DFT results

Crystal	Symmetry	Case	Functional	Remark	Result
Ca6RuO8	I4/mmm	neutral Ru-on-Ca antisite, 30-atom cell	r2SCAN	doubtful: the average over energy may be far from the value at the Fermi level itself, and can even change the other way	density of states within about 0.4 eV of the Fermi energy 0.182 states/eV per atom; spin polarization P close to the Fermi level -57.73 %
Sc4Co3Ga	P4/mmm	-	PBEsol	-	density of states within about 0.4 eV of the Fermi energy 0.546 states/eV per atom; spin polarization P close to the Fermi level 10.71 %; largest on-site spin moment 0.419 μB
MoAl5	P6_322	tin dopant on a molybdenum site (SnMo), site fraction 1/8	r2SCAN+SOC	-	density of states within about 0.4 eV of the Fermi energy 0.302 states/eV per atom
WNi2Si3	Pmc2_1	-	HSE12s	-	density of states within about 0.4 eV of the Fermi energy 0.167 states/eV per atom
L12 TiPt3	-	tantalum dopant on a titanium site (TaTi), site fraction 1/8	WC	-	density of states within about 0.4 eV of the Fermi energy 0.929 states/eV per atom
V5MoFe2	I4/mmm	tungsten dopant on a molybdenum site (W_Mo), site fraction 1/4	MS-PBEl	-	density of states within about 0.4 eV of the Fermi energy 0.636 states/eV per atom
Pt2PdNi3	C2	gallium dopant on a nickel site (GaNi) (site 3 of 3), site fraction 1/18	PBEsol	-	density of states within about 0.4 eV of the Fermi energy 1.420 states/eV per atom; spin polarization P close to the Fermi level -44.85 %; net spin magnetic moment per cell 16.76 μB; largest on-site spin moment 0.812 μB
WTiMo2S8	Imm2	-	LDA	-	density of states within about 0.4 eV of the Fermi energy 0.297 states/eV per atom
La5Pb3S	P6_3/mcm	bismuth dopant on a lead site (BiPb), site fraction 1/12	r2SCAN	-	density of states within about 0.4 eV of the Fermi energy 0.652 states/eV per atom
Sn2Si3C2Ge3	C2	neutral silicon vacancy (VSi) (site 1 of 2), simulation box of 30 atoms	PBEsol	-	density of states within about 0.4 eV of the Fermi energy 0.254 states/eV per atom
Ge6C	C2/m	-	r2SCAN+SOC	-	density of states within about 0.4 eV of the Fermi energy 0.054 states/eV per atom
BaIrNiSi2	I-4m2	Co substituting for Ni, 1 in 5	PBEsol	-	density of states within about 0.4 eV of the Fermi energy 0.536 states/eV per atom
Mg5Au6Ga	C2/m	-	mBEEF	doubtful	density of states within about 0.4 eV of the Fermi energy 0.315 states/eV per atom
HfPtPd2Te8	P3m1	-	MS-B86bl	-	density of states within about 0.4 eV of the Fermi energy 0.408 states/eV per atom
Pd5ZnP	P4/mmm	neutral antisite phosphorus on the zinc sublattice (PZn), simulation box of 28 atoms	PBEsol	-	density of states within about 0.4 eV of the Fermi energy 0.328 states/eV per atom
Cs2Cd2AsBi	P4mm	neutral As vacancy, 24-atom cell	PBEsol	-	density of states within about 0.4 eV of the Fermi energy 0.174 states/eV per atom
YNiIn	P31m	scandium dopant on an yttrium site (ScY), site fraction 1/9	r2SCAN	-	density of states within about 0.4 eV of the Fermi energy 0.677 states/eV per atom
Co6BGe2	P-62m	silicon dopant on a germanium site (SiGe), site fraction 1/6	HSE06	doubtful: the cells may be in different spin or electronic states, so their differences needn't come from the stated change	density of states within about 0.4 eV of the Fermi energy 0.187 states/eV per atom; spin polarization P close to the Fermi level -29.24 %; net spin magnetic moment per cell 24.16 μB; largest on-site spin moment 1.640 μB
TiNb2Si6	C222	In substituting for Si (next to 4 Nb, 9 Si and 1 Ti), 1 in 24	HSE06	-	density of states within about 0.4 eV of the Fermi energy 0.223 states/eV per atom
Mg7Au2In	I4/mmm	neutral Mg-on-Au antisite, 50-atom cell	AM05	-	density of states within about 0.4 eV of the Fermi energy 0.373 states/eV per atom
Ta2CrFe	Fm-3m	neutral tantalum vacancy (VTa), simulation box of 32 atoms	r2SCAN	-	density of states within about 0.4 eV of the Fermi energy 0.868 states/eV per atom; spin polarization P close to the Fermi level -21.22 %; largest on-site spin moment 2.393 μB
Nb2WSe2Te4	P3m1	neutral Nb vacancy (site 2 of 2), 36-atom cell	HSE06	-	density of states within about 0.4 eV of the Fermi energy 0.342 states/eV per atom
Sc3FeC3	Cmcm	neutral scandium vacancy (VSc) (site 2 of 2), simulation box of 28 atoms	r2SCAN	-	density of states within about 0.4 eV of the Fermi energy 0.432 states/eV per atom; spin polarization P close to the Fermi level 10.00 %; net spin magnetic moment per cell 5.348 μB; largest on-site spin moment 1.105 μB
Zr2Sb	I4/mmm	neutral antimony vacancy (VSb), simulation box of 30 atoms	PBEsol	-	density of states within about 0.4 eV of the Fermi energy 0.756 states/eV per atom
Hf2TiTe6	-	neutral Hf vacancy in a sheet, 27-atom cell	r2SCAN+SOC	doubtful	density of states within about 0.4 eV of the Fermi energy 0.402 states/eV per atom
Sr3Ag9In2	C2/m	Ca substituting for Sr (18-fold site), 1 in 6	HSE06	-	density of states within about 0.4 eV of the Fermi energy 0.364 states/eV per atom
SrLaTi2O6	Pmn2_1	-	r2SCAN	-	density of states within about 0.4 eV of the Fermi energy 0.295 states/eV per atom
WC-type MoC	-	nitrogen dopant on a carbon site (NC), site fraction 1/18	LDA	-	density of states within about 0.4 eV of the Fermi energy 0.205 states/eV per atom
Pd2Ni	I4/mmm	neutral palladium vacancy (VPd), simulation box of 27 atoms	r2SCAN	doubtful: the cells may be in different spin or electronic states, so their differences needn't come from the stated change	density of states within about 0.4 eV of the Fermi energy 0.823 states/eV per atom; spin polarization P close to the Fermi level -55.70 %; largest on-site spin moment 1.181 μB
TaNb2WMo4	P2/m	-	LDA	-	density of states within about 0.4 eV of the Fermi energy 0.545 states/eV per atom; energy of mixing ΔE_mix (reference states: TaNb3Mo4 and TaW3Mo4, both in space group P2/m) -10.41 meV per atom
Sc3In2Te6	C2/m	-	SG4	-	density of states within about 0.4 eV of the Fermi energy 0.291 states/eV per atom
YRuGa5	P4/mmm	iron dopant on a ruthenium site (FeRu), site fraction 1/4	PBEsol	-	density of states within about 0.4 eV of the Fermi energy 0.364 states/eV per atom